First-principles data

rev-vdW-DF2//r2SCAN+rVV10 gives the reaction H(surface) + 1/2 Cl2(g) → Cl(surface) + 1/2 H2(g) on 4H-SiC(0001)–H (one H per topmost Si) after Cl substitution at 6.1 sites per nm² (simulation cell with a 0.98 nm² cross-section parallel to the surface) (remark: r2SCAN+rVV10 missed its lab check on metals; on the hexagonally stacked one of this polytype's two terraces) an avg. reaction energy, zero to current coverage of -1.69 eV.

HSE06//r2SCAN+rVV10 predicts that the reaction 1/2 I2(g) → I(surface) on initially bare Ge(100), with buckled dimers (p(2×2)), after adsorbing 6.3 I per nm² (1.28 nm² cell) (remark: r2SCAN+rVV10 missed its lab check on metals) has an avg. reaction energy, zero to current coverage of -1.33 eV and an incremental reaction energy, averaged from 4.7 per nm² up to this coverage of -1.11 eV.

rev-vdW-DF2//r2SCAN+rVV10 gives the reaction 1/2 H2(g) → H(surface) on originally adsorbate-free β-Si3N4(10-10) following uptake of 9.1 H atoms nm⁻² (simulation cell with a 1.32 nm² cross-section parallel to the surface) (remark: not checked against measurements; a rebuilt layer, which a real surface needn't reach) an avg. reaction energy, zero to current coverage of -1.46 eV and an incremental reaction energy, averaged from 6.0 per nm² up to this coverage of -1.31 eV.

RPA@PBEsol//r2SCAN+rVV10 gives the reaction OH(surface) + HF(g) → F(surface) + H2O(g) on OH-terminated MgO(111) (initial bridging hydroxyl density 13.1 nm⁻²) with 9.8 OH/nm² exchanged for F (simulation cell with a 0.92 nm² cross-section parallel to the surface) (remark: not checked against measurements) an avg. reaction energy, zero to current coverage of -0.76 eV.

r2SCAN+rVV10 gives the reaction H2S(g) → S(surface) + H2(g) on clean Mo(211) surface after uptake of 6.2 S atoms/nm² (simulation cell with a 0.97 nm² cross-section parallel to the surface) (remark: this method missed its lab check; r2SCAN+rVV10's magnetism here may be an artefact) an avg. reaction energy, zero to current coverage of -2.88 eV.

rev-vdW-DF2//r2SCAN+rVV10 predicts that the reaction HF(g) → HF(surface, split or whole) on SrO-terminated tetragonal SrTiO3(001), initially clean, with 0.8 HF nm⁻² adsorbed (simulation cell with a 1.21 nm² cross-section parallel to the surface) (remark: not checked against measurements) has an avg. reaction energy, zero to current coverage of -2.17 eV.

RPBE//r2SCAN+rVV10 gives the reaction HF(g) → HF(surface, split or whole) on GaN(10-10):OH,H (one OH per top Ga, one H per top N) + 8.1 HF nm⁻² (simulation cell with a 0.99 nm² cross-section parallel to the surface) (remark: not checked against measurements; a rebuilt layer, which a real surface needn't reach) an avg. reaction energy, zero to current coverage of -0.73 eV and an incremental reaction energy, averaged from 6.1 per nm² up to this coverage of -0.68 eV.

rev-vdW-DF2//r2SCAN+rVV10 gives the reaction N(g) → N(surface) on N-adsorbed NiSi(010) (7.1 atoms/nm² on the bare surface, Pnma setting with b shortest) (simulation cell with a 1.13 nm² cross-section parallel to the surface) (remark: not checked against measurements; a rebuilt layer, which a real surface needn't reach; the starting surface has a lower form) an avg. reaction energy, zero to current coverage of -6.19 eV.

r2SCAN+rVV10 gives the reaction 1/2 O2(g) → O(surface) on initially bare Rh(111), after adsorbing 5.4 O per nm² (0.75 nm² cell) (remark: this method missed its lab check; r2SCAN+rVV10's magnetism here may be an artefact) an avg. reaction energy, zero to current coverage of -2.16 eV and an incremental reaction energy, averaged from 4.0 per nm² up to this coverage of -1.82 eV.

r2SCAN+rVV10 gives the reaction O(surface) + H2S(g) → S(surface) + H2O(g) on initially bare α-Al2O3(0001), after replacing 10.2 O per nm² by S (simulation cell with a 1.37 nm² cross-section parallel to the surface) (remark: not checked against measurements; a rebuilt layer, which a real surface needn't reach) an avg. reaction energy, zero to current coverage of 0.84 eV and an incremental reaction energy, averaged from 7.3 per nm² up to this coverage of 1.18 eV.

r2SCAN+rVV10 predicts that the reaction 1/2 H2(g) → H(surface) on initially clean wurtzite ZnO(10-10) surface after adsorption of 4.5 H atoms per nm² (simulation cell with a 1.34 nm² cross-section parallel to the surface) (remark: not checked against measurements) has an avg. reaction energy, zero to current coverage of -0.35 eV and an incremental reaction energy, averaged from 1.5 per nm² up to this coverage of -0.37 eV.

r2SCAN+rVV10 gives the reaction H(surface) + HF(g) → F(surface) + H2(g) on diamond(100)-(2×1), with one H on each dimer atom, after replacing 11.9 H per nm² by F (simulation cell with a 1.01 nm² cross-section parallel to the surface) (remark: this method missed its lab check on metals) an avg. reaction energy, zero to current coverage of 0.89 eV and an incremental reaction energy, averaged from 7.9 per nm² up to this coverage of 1.23 eV.

rev-vdW-DF2//r2SCAN+rVV10 gives the reaction HF(g) → F(surface) + 1/2 H2(g) on C54-type TiSi2(001), clean and reconstructed, after F adsorption at 23.0 nm⁻² (simulation cell with a 1.57 nm² cross-section parallel to the surface) (remark: not checked against measurements; a rebuilt layer, which a real surface needn't reach; r2SCAN+rVV10's magnetism here may be an artefact) an avg. reaction energy, zero to current coverage of -1.33 eV.

HSE06//r2SCAN+rVV10 predicts that the reaction O(surface) + 2 HF(g) → 2 F(surface) + H2O(g) on fluorinated rutile GeO2(110), with 5.6 terminal F and 5.6 bridging F per nm², after replacing 0.9 O per nm² by 2 F each (1.07 nm² cell) (remark: not checked against measurements; a rebuilt layer, which a real surface needn't reach; sensitive to the slab's thickness) has an avg. reaction energy, zero to current coverage of 0.17 eV.

rev-vdW-DF2//r2SCAN+rVV10 predicts that the reaction H2S(g) → S(surface) + H2(g) on clean Ru(10-10) surface after uptake of 8.7 S atoms/nm² (simulation cell with a 0.92 nm² cross-section parallel to the surface) (remark: r2SCAN+rVV10 missed its lab check; r2SCAN+rVV10's magnetism here may be an artefact) has an avg. reaction energy, zero to current coverage of -2.55 eV.

RPBE//r2SCAN+rVV10 gives the reaction O(g) → O(surface) on initially bare Pd(111), after adsorbing 3.8 O per nm² (0.79 nm² cell) (remark: r2SCAN+rVV10 missed its lab check; its electronic state is in doubt; r2SCAN+rVV10's magnetism here may be an artefact) an avg. reaction energy, zero to current coverage of -3.77 eV.

RPBE//r2SCAN+rVV10 predicts that the reaction HF(g) → F(surface) + 1/2 H2(g) on clean Ir(100) surface after uptake of 3.4 F atoms/nm² (simulation cell with a 1.18 nm² cross-section parallel to the surface) (remark: r2SCAN+rVV10 missed its lab check) has an avg. reaction energy, zero to current coverage of 0.32 eV.

rev-vdW-DF2//r2SCAN+rVV10 predicts that the reaction N(surface) + 3/2 Cl2(g) → 3 Cl(surface) + 1/2 N2(g) on initially bare ZrN(100) with 2.4 N per nm² removed and 3 Cl put in place of each (simulation cell with a 0.84 nm² cross-section parallel to the surface) (remark: not checked against measurements) has an avg. reaction energy, zero to current coverage of -5.57 eV.

HSE06//r2SCAN+rVV10 predicts that the reaction Br(g) → Br(surface) on bare GaAs(110) following bromine adsorption, 8.9 × 10¹⁴ cm⁻² Br added (simulation cell with a 1.35 nm² cross-section parallel to the surface) (remark: r2SCAN+rVV10 missed its lab check on metals; a rebuilt layer, which a real surface needn't reach) has an avg. reaction energy, zero to current coverage of -2.44 eV.

RPBE//r2SCAN+rVV10 predicts that the reaction 1/2 Cl2(g) → Cl(surface) on initially bare Co(0001), after adsorbing 14.3 Cl per nm² (0.63 nm² cell) (remark: r2SCAN+rVV10 missed its lab check; a rebuilt layer, which a real surface needn't reach) has an avg. reaction energy, zero to current coverage of -1.08 eV and an incremental reaction energy, averaged from 9.5 per nm² up to this coverage of -0.46 eV.

rev-vdW-DF2//r2SCAN+rVV10 gives the reaction I(g) → I(surface) on clean Al(100) surface after uptake of 9.4 I atoms/nm² (simulation cell with a 1.27 nm² cross-section parallel to the surface) (remark: r2SCAN+rVV10 missed its lab check; a rebuilt layer, which a real surface needn't reach) an avg. reaction energy, zero to current coverage of -2.47 eV.

rev-vdW-DF2//r2SCAN+rVV10 predicts that the reaction 1/2 O2(g) → O(surface) on clean Ag(111) surface after uptake of 13.9 O atoms/nm² (simulation cell with a 0.86 nm² cross-section parallel to the surface) (remark: r2SCAN+rVV10 missed its lab check; a rebuilt layer, which a real surface needn't reach) has an avg. reaction energy, zero to current coverage of -0.41 eV and an incremental reaction energy, averaged from 10.4 per nm² up to this coverage of -0.31 eV.

rev-vdW-DF2//r2SCAN+rVV10 predicts that the reaction Br(g) → Br(surface) on bare InP(110) following bromine adsorption, 2.7 × 10¹⁴ cm⁻² Br added (simulation cell with a 1.47 nm² cross-section parallel to the surface) (remark: r2SCAN+rVV10 missed its lab check on metals; a rebuilt layer, which a real surface needn't reach) has an avg. reaction energy, zero to current coverage of -2.89 eV.

RPBE//r2SCAN+rVV10 predicts that the reaction Cl(g) → Cl(surface) on initially bare Si0.5Ge0.5(100), with buckled dimers (p(2×2)), after adsorbing 3.3 Cl per nm² (1.23 nm² cell) (remark: r2SCAN+rVV10 missed its lab check on metals; one random arrangement of the alloy) has an avg. reaction energy, zero to current coverage of -3.46 eV.